| Compound | Space group | Method | Result | observed |
|---|---|---|---|---|
| Mo3CoB3 | Cmcm | r2SCAN | density 8.84 g/cm³; energy above competing phases -5 meV/atom; cohesive energy 6.23 eV/atom; states at Fermi level 0.46 per eV per atom | - |
| NaGaH4 (sodium gallium hydride) | I41/a, No. 88 | r2SCAN | density 2.29 g/cm³; cohesive energy 2.37 eV/atom | - |
| NbBr2Cl3 | P63/mmc | optB86b-vdW | density 2.98 g/cm³; energy above competing phases 62 meV/atom | - |
| NaReO4 (sodium rhenium oxide) | I41/a, No. 88 | PBE | density 5.04 g/cm³; energy above competing phases -180 meV/atom; cohesive energy 5.43 eV/atom | density 5.24 g/cm³ |
| rock salt CsCl | - | PBE | density 3.15 g/cm³; energy above competing phases -1269 meV/atom; cohesive energy 3.08 eV/atom | density 3.23 g/cm³ (halite type, high-temperature phase); CsCl (Pm-3m): cohesive energy 3.35 eV per atom (from formation heats) |
| Sc2CoIn | P4/mmm | PBEsol | density 6.01 g/cm³; states at Fermi level 0.46 per eV per atom | - |
| MnHAsO4 | P21/m, No. 11 | r2SCAN+U | density 5.01 g/cm³; energy above competing phases 117 meV/atom | - |
| CaSO4 | Fmm2, No. 42 | r2SCAN | density 2.98 g/cm³; energy above competing phases 5 meV/atom; cohesive energy 5.12 eV/atom | CaSO4 (Cmcm): cohesive energy 2887.8 kJ/mol (298 K, enthalpy of atomisation at 298.15 K); CaSO4 (anhydrite, Cmcm): density 3 g/cm³ (from specific gravity) |
| Ba2GdWO6 (barium gadolinium tungsten oxide) | R-3, No. 148 | r2SCAN+U | density 7.78 g/cm³; energy above competing phases 2 meV/atom | - |
| Cs2NiP2 (cesium nickel phosphide) | Cmcm, No. 63 | r2SCAN | density 4.26 g/cm³; energy above competing phases -44 meV/atom; cohesive energy 3.15 eV/atom | - |
| Heusler Pd2ZrAl | Fm-3m | r2SCAN | density 8.30 g/cm³; energy above competing phases 27 meV/atom; cohesive energy 5.20 eV/atom; states at Fermi level 0.64 per eV per atom | - |
| AgCrF4 | Fdd2 | r2SCAN+U | density 5.09 g/cm³ | - |
| Ba2SrUO6 (barium strontium uranium oxide) | P21/c, No. 14 | r2SCAN | density 6.63 g/cm³; energy above competing phases -31 meV/atom; cohesive energy 6.18 eV/atom | - |
| Er3O3ICl2 | C2/m, No. 12 | PBE | density 5.84 g/cm³; energy above competing phases 33 meV/atom | - |
| Li2MgSi | F-43m | r2SCAN | density 1.71 g/cm³; energy above competing phases 18 meV/atom; cohesive energy 2.65 eV/atom | - |
| Sc4NiAlSi4 (scandium nickel aluminum silicide) | Pmmn, No. 59 | r2SCAN | density 3.66 g/cm³; energy above competing phases 47 meV/atom; cohesive energy 5.09 eV/atom; states at Fermi level 0.45 per eV per atom | - |
| TaSiTeI7 | C2/m, No. 12 | r2SCAN+D4 | density 5.11 g/cm³; energy above competing phases 58 meV/atom | - |
| Sr2CuH6 (strontium copper hydride) | I4/mmm, No. 139 | r2SCAN | density 4.04 g/cm³; cohesive energy 2.81 eV/atom; states at Fermi level 0.12 per eV per atom | - |
| CuAu-ordered CuInTe2 | P-4m2, No. 115 | r2SCAN | density 5.93 g/cm³; energy above competing phases -40 meV/atom; cohesive energy 3.07 eV/atom | CuInTe2 (I-42d): cohesive energy 2.78 eV per atom (heat of atomization); CuInTe2 (chalcopyrite, I-42d): density 6.1 g/cm³ |
| NaThReH6 (sodium thorium rhenium hydride) | F-43m, No. 216 | r2SCAN | density 7.91 g/cm³; energy above competing phases -61 meV/atom; cohesive energy 3.63 eV/atom | - |
| PtSnBr6Cl2 | P1, No. 1 | vdW-DF-cx | density 4.95 g/cm³; energy above competing phases 16 meV/atom | - |
| Pb2Al2Sb2Te3 | R-3m, No. 166 | r2SCAN+rVV10 | density 6.07 g/cm³; energy above competing phases 72 meV/atom; cohesive energy 3.29 eV/atom | - |
| KNiCl3 (potassium nickel chloride) | P63/mmc, No. 194 | r2SCAN+U | density 2.81 g/cm³; energy above competing phases -10 meV/atom | - |
| ThCr2Si2-type LaCo2P2 | - | r2SCAN | density 6.64 g/cm³; energy above competing phases -8 meV/atom; cohesive energy 5.04 eV/atom; states at Fermi level 0.49 per eV per atom | - |
| Cu4V2O9 (copper vanadium oxide) | P-1, No. 2 | r2SCAN | density 4.18 g/cm³; energy above competing phases 93 meV/atom; cohesive energy 4.86 eV/atom | - |
| RbBeNbO4 (rubidium beryllium niobium oxide) | P63, No. 173 | r2SCAN | density 3.65 g/cm³; energy above competing phases 64 meV/atom; cohesive energy 5.93 eV/atom | - |
| CaCuHgF7 (calcium copper mercury fluoride) | R-3, No. 148 | r2SCAN | density 4.84 g/cm³; energy above competing phases 115 meV/atom; cohesive energy 3.57 eV/atom | - |
| rock salt LaTe | - | PBE | density 6.48 g/cm³; energy above competing phases -167 meV/atom; cohesive energy 4.91 eV/atom; states at Fermi level 0.77 per eV per atom | density 6.68 g/cm³ (cubic, theoretical density) |
| intermetallic Li9Al | C2/m, No. 12 | PBE | density 0.81 g/cm³; cohesive energy 1.83 eV/atom; states at Fermi level 0.37 per eV per atom | - |
| TaO2Cl | P4/mmm, No. 123 | r2SCAN+rVV10 | density 5.20 g/cm³; energy above competing phases 31 meV/atom; cohesive energy 6.50 eV/atom | - |
| C7Cl5F3 | Cm, No. 8 | r2SCAN+rVV10 | density 2.08 g/cm³; energy above competing phases 117 meV/atom; cohesive energy 4.74 eV/atom | - |
| Li4MnO3 (lithium manganese oxide) | Imm2, No. 44 | r2SCAN | density 2.83 g/cm³; energy above competing phases 39 meV/atom; cohesive energy 4.19 eV/atom | - |